First-principles data

Task: estimate the PET-MAD-S 1.6 (machine-learned potential) result for Nb substituting for Hf in Hf4AlP [I422] (1 in 16).
Answer: substitution energy 0.27 eV

Q: What does BLYP give for the (100) surface of Sr2Zr2Sb2OF2 [I4/mmm] (6.5 Å film)?
A: The N(E) within ~0.2 eV of E_F is 0.491 states/eV per atom.

Task: estimate the hybrid DFT (HSE06) result for Mo4STe7 [No. 1].
Answer: theoretical max. energy gap near E_F 0.962 eV and theoretical energy separation between the highest filled and lowest empty states 0.962 eV

Task: estimate the hybrid DFT (HSE06) result for the (100) surface of In2GeTe6 [C2/c] (12.4 Å film).
Answer: electron affinity χ 4.50 eV

Task: estimate the DFT (LDA) result for a Bi-for-Ge substitution (site 6 of 6) in SnSi6CGe6 [No. 8] (1-in-18 replacement) (remark: doubtful: it includes the strain energy of another functional's geometry).
Answer: substitution energy 1.19 eV

Task: estimate the r²SCAN+rVV10 result for Si substituting for Al in Hf2PdAl3 [P63/mmc] (1 in 18).
Answer: N(E) within ~0.4 eV of E_F 0.717 states/eV per atom

Task: estimate the HISS+SOC result for the (001) surface of orthorhombic CsMnO4 [Pnma] (4.0 Å film).
Answer: ionization potential (IP) 8.91 eV

Experiment gives MnN (θ, tetragonally distorted rocksalt, I4/mmm) an ordered moment of 3.3 μB (for Mn, 298 K, neutron powder diffraction).
Q: What does vdW-DF2 give for theta-MnN [I4/mmm]?
A: The N(E) within ~0.4 eV of E_F is 0.419 states/eV per atom and the maximum local spin moment is 3.130 μB.

Task: estimate the DFT (LDA) result for Pd3B [No. 62].
Answer: N(E) within ~0.4 eV of E_F 0.398 states/eV per atom

Task: estimate the DFT (LDA) result for neutral Li at an interstitial site in CrSc2SbO8 [No. 65] (24-atom supercell, elemental reference states) (remark: doubtful: it includes the strain energy of another functional's geometry).
Answer: formation energy E_f -3.20 eV

Task: estimate the hybrid DFT (HSE06) result for a neutral O vacancy in AgKO2 [No. 47] (32-atom supercell, elemental reference states) (remark: doubtful: it includes the strain energy of another functional's geometry).
Answer: formation energy E_f 1.27 eV

Task: estimate the DFT (r2SCAN) result for the (001) surface of Ta5W6Mo [Immm] (6.8 Å film).
Answer: surface formation energy 3.27 J m-2

Task: estimate the SevenNet-0 (machine-learned potential) result for Cd4Mn3Sc2 [No. 69] (remark: doubtful: it relaxed to a cell whose proportions differ from the given one's by over 8%).
Answer: cell volume per atom 17.9 A^3/atom

Q: What does hybrid DFT (HSE06) give for Na3Fr2Br5 [No. 12]?
A: The ΔE_f is -1.78 eV per atom.

Q: What does DFT-PBEsol give for Nb substituting for Hf in ScHf2Co4Si4 [C2/m] (1 in 6)?
A: The N(E) within ~0.4 eV of E_F is 0.630 states/eV per atom.

Task: estimate the hybrid DFT (HSE06) result for an Au-for-Pt substitution (site 3 of 5) in Cu5Pt7 [No. 5] (1-in-21 replacement) (remark: doubtful: it includes the strain energy of another functional's geometry).
Answer: substitution energy 0.27 eV

Task: estimate the HISS result for a SnCoTi(010) slab [No. 62] (8.1 Å slab) (remark: doubtful: it includes the strain energy of another functional's geometry).
Answer: surface formation energy 1.92 J m-2

Q: What does HSEsol+SOC give for Ra3BaTe4 [No. 221]?
A: The theoretical E_g is 2.00 eV.

Q: What does DFT (r2SCAN) give for a Sn4SbAs2(101) slab [No. 121] (10.5 Å slab)?
A: The E_vac − E_F is 4.45 eV.

Q: What does HISS give for a ZnRbP(11-20) slab [No. 194] (8.1 Å slab)?
A: The theoretical E_g^dir is 2.186 eV.

Q: What does rev-vdW-DF2 give for a neutral In vacancy (site 2 of 2) in InGaBAs3 [P1] (24-atom cell, from the pure elements) (remark: doubtful: it includes the strain energy of another functional's geometry)?
A: The formation energy E_f is 0.84 eV.

Q: What does DFT (r2SCAN) give for Ni3Pd2GeSi3 [No. 38]?
A: The ΔE_f is -0.34 eV per atom.

Q: What does DFT-PBEsol give for a Ge-for-Si substitution in PtY2Si3 [No. 191] (1-in-12 replacement)?
A: The N(E) within ~0.4 eV of E_F is 0.341 states/eV per atom.

Q: What does PET-OMat-S (machine-learned potential) give for AgAuSc [No. 129]?
A: The shear modulus (VRH average) is 42.04 GPa, the Young's modulus (Voigt–Reuss–Hill average) is 110.2 GPa, the c11 is 120.4 GPa, the c12 is 88.60 GPa, the c13 is 68.31 GPa and the c33 is 185.4 GPa.